First-principles data

With r2SCAN+rVV10, we obtain for a Cl atom (in ClF2; bonded to 2 F, and to O of the surface) of reacted ClF3 (split into ClF2 (on O and Zn) and F (on Zn)) on pristine wurtzite ZnO(10-10) (surface coverage 0.75 nm⁻²) (remark: other products may be lower) a Cl-F bond length (min) of 1.79 angstrom, a largest bond length d(Cl–F) of 1.95 angstrom, an adsorbate–surface Cl–O bond length of 1.56 angstrom and a height along the surface normal, measured from the adsorbate-free slab's topmost heavy atom of 1.5 angstrom.